First-principles data

| Formula | Space group | Case | Theory | Result | expt. |
|---|---|---|---|---|---|
| ordered Zn<sub>0.5</sub>Hg<sub>0.5</sub>Se<sub>0.75</sub>S<sub>0.25</sub> | Pm | - | DFT-r2SCAN | ΔH<sub>f</sub> -0.53 eV atom⁻¹ | - |
| rhombohedral LaFeO3 | R-3c | +1% uniaxial strain along [11-20] | DFT-r2SCAN | highest spin moment of any atom 3.923 μ_B; tension-positive uniaxial stress 2.513 GPa | unstrained LaFeO3 (Pnma): ordered moment = 4.6 μB (for Fe) |
| ordered AgCd<sub>0.5</sub>Hg<sub>1.5</sub>GaS<sub>4</sub> | P1 | under 8 GPa | DFT-PBEsol | atomic volume 19.9 Å^3/atom | - |
| Ga<sub>5</sub>CoU | P4/mmm | uniaxial [001] strain of +1% | MS-B86bl | N(E) within ~0.2 eV of E<sub>F</sub> 0.660 states/eV per atom | - |
| C<sub>7</sub>H<sub>3</sub>ClN<sub>2</sub>O<sub>2</sub> | P-1 | under 1.5 GPa | GW (G0W0 from HSE06) | calculated E<sub>g</sub> (direct) 5.804 eV | - |
| VNbN<sub>2</sub> | Pmm2 | - | SevenNet-0 (machine-learned potential) | ΔH<sub>f</sub> -0.89 eV atom⁻¹ | - |
| CuBSSe | Cc | under 4 GPa | DFT-HSE06 | conduction-band effective mass 0.38 mₑ | - |
| GaHf<sub>3</sub>C<sub>2</sub> | P6<sub>3</sub>/mmc | - | BEEF-vdW | N(E) within ~0.4 eV of E<sub>F</sub> 0.246 states/eV per atom | - |